DFT results

Crystal	System	Functional	Remark	Mean reaction energy (from zero up to this coverage) [eV]
initially clean Cu(110) after adsorption of 5.6 N atoms per nm²	reaction N(g) → N(surface), surface area of 0.72 nm² per cell	rev-vdW-DF2//r2SCAN+rVV10	r2SCAN+rVV10 missed its lab check; a rebuilt layer, which a real surface needn't reach	-4.57